We ran PBEsol on InB2N3 (space group P3m1) and found that its calculated band-gap energy is 0.00 eV.

We ran PBEsol0 on NaMgF3 (space group Pnma) (+0.75% biaxial strain in the (001) plane) and found that its calculated minimum direct band gap is 9.953 eV.

When tetragonal SnO (+1% biaxial strain in the (001) plane) is calculated with r²SCAN+rVV10, the calculated band-gap energy is 0.20 eV. In experiments on unstrained SnO (P4/nmm), the band gap is 0.7 eV (indirect, approximate).

We ran EAM (force field) on AlNi (space group No. 166) (+1.6% biaxial strain in the (0001) plane, other dimensions held) and found that its min. optical phonon freq. at Γ (imag. as negative) is 190.1 cm⁻¹.

When ordered Sn₀.₂₅Si₀.₇₅ (space group No. 115) is calculated with AM05, the calculated band-gap energy is 0.16 eV.

When AlYScN₃ (space group No. 107) is calculated with mBJ, the hole eff. mass (directional harmonic avg.) is 0.494 m_e.

We ran revTPSS on CGe₂Si₂ (space group No. 160) (at 1 GPa) and found that its calculated band-gap energy is 0.00 eV.

We ran PBEsol on ordered Ge₀.₅Si₀.₅C (space group No. 156) and found that its average electron effective mass is 0.36 m_e.

We ran LDA on ordered MgS₀.₅Se₀.₅ (space group No. 8) and found that its calculated band-gap energy is 2.63 eV.

When Mn3Sn (space group P63/mmc) is calculated with PBEsol, the net spin moment is 1.24 μB per atom.

When GaIn5N6 (space group P3m1) (+2.4% uniaxial strain along [0001]) is calculated with PBEsol, the strain energy is 5.296 meV/atom and the σ (uniaxial, tension positive) is 4.967 GPa.

When Cu₅Ag₂Mn₃ (space group No. 123) (on the lattice of Mn3Ag2Zn5) is calculated with rSCAN, the average DOS within approximately ±0.2 eV of the Fermi level is 0.431 states/eV per atom, the spin polarization around the Fermi energy is -32.43 % and the maximum atom-resolved spin moment is 3.823 μB.

When Fe2Co4InSb (space group R-3m) is calculated with PBE, the lattice parameter along the a axis is 4.242 Å, the cell length c is 20.76 Å, the ρ is 8.991 g/cm³, the nearest-neighbor distance averaged over all atoms is 2.569 Å, the smallest first-neighbour distance of iron is 2.563 Å and the longest Fe bond length in the first coordination shell is 3.038 Å.

We ran rVV10 on ordered Al₀.₅Ga₀.₅ (space group No. 123) (at 6 GPa) and found that its min. optical phonon freq. at Γ (imag. as negative) is 149.5 cm⁻¹.

We ran rev-vdW-DF2 on BAs (space group No. 194) (+3% biaxial strain in the (0001) plane) and found that its strain energy is 40.63 meV/atom and its average of the two in-plane principal stresses (tension taken as positive) is 11.08 GPa.

We ran PBEsol on LuLaO₃ (space group No. 156) and found that its average electron effective mass is 1.11 m_e.

We ran r2SCAN on ordered BaZr₀.₅Ti₀.₅O₃ (space group No. 99) (started as Cm) and found that its energy relative to the P4mm phase is 0.00 meV/atom.

When SnZrS₃Se (space group No. 156) (at 1.5 GPa) is calculated with PBE+D3(BJ), the V/N is 22.0 Å^3/atom.

We ran PET-OMat-S (machine-learned potential) on ordered Zr₀.₂₅Ti₀.₇₅Si (space group No. 36) and found that its Voigt–Reuss–Hill shear modulus is 89.41 GPa, its Young's modulus (Voigt–Reuss–Hill average) is 221.7 GPa, its Hill-averaged Poisson ratio is 0.240, its polycrystalline longitudinal elastic wave velocity vl is 7.553 km s⁻¹, its shear sound speed (polycrystalline) is 4.417 km s⁻¹ and its Debye temperature from elastic constants is 582.1 K.

When Ag6BiSbSe6 (space group R3) (+1.5% shear strain between [11-20] and [1-100]) is calculated with PBE, the nearest-neighbor distance averaged over all atoms is 2.618 Å, the smallest first-neighbour distance of silver is 2.600 Å and the longest Ag bond length in the first coordination shell is 3.301 Å.

When AlYO₃ (space group No. 167) is calculated with PBEsol, the average electron effective mass is 1.06 m_e.

We ran PET-OMat-S (machine-learned potential) on OsBC (space group No. 187) (remark: without LO-TO splitting) and found that its highest-frequency Γ mode without LO–TO splitting is 1175 cm⁻¹.

We ran LDA on TlPbI3 (space group Cmcm) (+3% shear strain between [001] and [100]) and found that its average electron effective mass is 0.35 m_e.

We ran PBE on SnGeTe2 (space group R-3m) (remark: without LO-TO splitting) and found that its highest-frequency Γ mode without LO–TO splitting is 136 cm⁻¹.

When a 2D sheet of ordered AlTe₀.₅Se₀.₅ is calculated with r2SCAN (remark: doubtful), the ionization potential is 5.60 eV.

When PbScY (space group No. 139) is calculated with PET-OMat-S (machine-learned potential), the compression modulus is 57 GPa.

When MnIr (space group No. 221) is calculated with BLYP, the average DOS within approximately ±0.2 eV of the Fermi level is 0.863 states/eV per atom, the Fermi velocity averaged over the Fermi surface is 3.389 10⁵ m/s, the spin polarization around the Fermi energy is 79.82 % and the maximum atom-resolved spin moment is 3.296 μB.

When CdPb₃Te₄ (space group No. 139) is calculated with PBEsol, the average DOS within approximately ±0.4 eV of the Fermi level is 0.261 states/eV per atom and the E − E(Imma ordering) is 3.809 meV/atom.

When alpha-quartz SiO2 (space group P3221) (-2.4% biaxial strain in the (0001) plane) is calculated with HSE06@PBE, the calculated band-gap energy is 7.81 eV. Experimentally, unstrained SiO2 (quartz, P3121) has a band gap of 9.0 eV (approximate).

We ran revPBE+D3(BJ) on ordered Ge₀.₅Si₀.₅O₂ (space group No. 65) (+1% uniaxial strain along [100]) and found that its strain energy is 1.286 meV/atom and its σ (uniaxial, tension positive) is 4.671 GPa.

We ran PET-OMat-S (machine-learned potential) on Al₆PAs₂Sb₃ (space group No. 156) (+2.25% biaxial strain in the (0001) plane, other dimensions held) and found that its strain energy is 10.90 meV/atom and its average of the two in-plane principal stresses (tension taken as positive) is 2.820 GPa.

We ran r2SCAN on TiHfY₂O₇ (space group No. 8) (remark: doubtful: it includes the strain energy of another functional's geometry) and found that its ΔEf is -3.75 eV per atom.